Computed values

r2SCAN+D4 gives the AgBi3(121) surface [Imm2, #44] a specific surface energy of 0.40 J/m^2. DFT (r2SCAN) gives ErNi4In [F-43m] a mean atomic volume of 14.0 A^3/atom. DFT (r2SCAN) gives Pd5CdP [P4/mmm, #123] an E_f of -0.49 eV per atom. DFT (r2SCAN) predicts that Ta6Cr3Co3C2 [Imm2, #44] has a magnetic moment per atom of 0.36 μB/atom. r2SCAN+rVV10 gives a neutral Cl vacancy in MgZrCl6 [P-31c] a ΔM_tot per vacancy of 1 μ_B. r2SCAN+rVV10 gives Ba3CuAu2 [Pnma] a modulus of rigidity of 12 GPa and an elastic modulus (E) of 32 GPa. hybrid DFT (HSE06) gives Ag16Ga8B8Se31S [P1, #1] a bandgap calculated with spin–orbit coupling (SOC) of 1.91 eV, a calculated density of 5.73 g/cc and an energy above the convex hull of competing phases of 28 meV atom⁻¹. DFT (r2SCAN) gives Hf4NbN5 [R3m, #160] a K0 of 285 GPa. When GaSb (F-43m) is measured, the linear thermal expansion coefficient is 6.7 10⁻⁶/K (300 K). r2SCAN+rVV10 gives zincblende GaSb an orientationally averaged coefficient of linear thermal expansion αL at 300 K from fully quasiharmonic r²SCAN calculations of 6.6 ×10⁻⁶ K⁻¹ and a proportion of the positive part of the thermal expansion coefficient α at 300 K cancelled by phonons with Grüneisen parameter γ < 0, from the r2SCAN functional of 16 %. DFT (r2SCAN) gives Sc8Te [I4/mmm] a mean atomic volume of 24.1 A^3/atom. r2SCAN+U gives FeSbO4 [Cmmm, #65] a magnetic moment per atom of 0.00 μB/atom. derived from HSE06, and from the study of self-trapping (r2SCAN, with the carrier's self-interaction removed), with any spin-orbit correction predicts that Ag2PbP2O7 [P-1] has a calculated separation of the self-trapped hole level from the CBM (any SOC correction included in the gap) of 1.62 eV. r2SCAN+rVV10 predicts that Sr2TmNbO6 [Imm2, #44] has a calculated density of 6.27 g/cc and an energy above the convex hull of competing phases of 56 meV atom⁻¹. DFT (r2SCAN) gives Bi12SnO20 [I23, #197] an E_f of -1.33 eV per atom. DFT (r2SCAN) gives the (10-11) surface of ZrCu2P2 [P-3m1] a specific surface energy of 0.75 J/m^2. r2SCAN, against HSE06's band edges gives the K vacancy in KV3O8 [P21/m, #11] a donor ionization energy ΔED from the conduction band edge of 2.45 eV, an acceptor ionization energy ΔEA from the valence band edge of 1.00 eV and a deepest defect level measured from the nearest band edge of 1.00 eV. DFT (r2SCAN) predicts that Sr3Pd2Zn2P4 [P-3m1, #164] has an E_f of -0.99 eV per atom. an optimally tuned hybrid (PBE-based) predicts that SrBi2Te4 [R-3m] has a tuned fraction of short-range exact exchange of 28.8 % and a spread of the Wannier function used for tuning of 4.76 Å². DD-r2SCANH with spin-orbit coupling gives InGa2AlO6 [C2/c] a smallest vertical gap relative to the band gap Eg, both from DD-r2SCANH of 0.04 eV. r2SCAN+rVV10 gives BiInTe2 [R3m, #160] a Wulff shape elongation of 1, a flatness of the equilibrium crystal shape of 1.271, a dominant facet family's share of the equilibrium crystal shape (ECS) area of 30 %, an average surface energy of the equilibrium crystal shape of 0.36 J/m^2, a nanoparticle formation energy (size 5 nm) of -0.147 eV per atom and an equilibrium morphology sphericity of 0.94. RPBE predicts that the (110) surface of Na15Sn4 [I-43d] (remark: on the second side of (110), with the saddle 0.15 eV below the gas) has a RPBE activation energy for H2O dissociation from the gas phase of 0.00 eV. DFT (r2SCAN) predicts that Nb2Co21B6 [Fm-3m, #225] has a Wulff shape elongation of 1, a flatness of the equilibrium crystal shape of 1, an average surface energy of the equilibrium crystal shape of 2.84 J/m^2, a nanoparticle formation energy (size 5 nm) of 0.023 eV per atom, an equilibrium morphology sphericity of 0.99 and a contribution of {100} to the surface area of the equilibrium crystal shape (ECS) of 6 %. r2SCAN+rVV10 gives Ba6Sb3O2 [I4/mmm, #139] an E_f of -1.84 eV per atom. DFT (r2SCAN) gives the Sc3MgPt2(010) surface [Pmc21, #26] a specific surface energy of 1.12 J/m^2.